Within r2SCAN meta-GGA, interstitial magnesium (Mg_i) diffusion in anatase (TiO2) (path: the lowest for long-range travel, charge +2) (remark: not checked against measurements) is found to have a migration barrier at a hydrostatic volumetric strain of -1.5% of 0.671 eV, a migration barrier at a hydrostatic volumetric strain of +1.5% of 0.601 eV, a diffusion barrier at -2% equibiaxial strain in the (001) plane of 0.506 eV, a diffusion barrier at +2% equibiaxial strain in the (001) plane of 0.777 eV, an activation energy for migration in the most favorable orientation, uniaxially stressed along [100] to -1% strain of 0.569 eV and an activation energy for migration in the most favorable orientation, uniaxially stressed along [100] to +1% strain of 0.628 eV.